DFT results

With HSE, we obtain for Pb(PF6)2 [P-4m2] a calculated band gap of 8.10 eV.
Calculations on Mg2PtSb [Fm-3m] with r²SCAN yield a volume of 19.0 Å³/atom.